First-principles data

Ga6NbZr (P4/mmm, no. 123), partner: MgO(001), face: (1 1 2); r2SCAN; r²SCAN work of adhesion Wad with MgO(001) 0.40 J/m²; r2SCAN adhesion-to-cohesion ratio on the (001) surface of MgO 0.15; γ_int with MgO(001) (r²SCAN) 2.07 J/m²
CHf2Sn MAX phase, partner: MgO(001); r2SCAN; r²SCAN work of adhesion Wad with MgO(001) 0.89 J/m²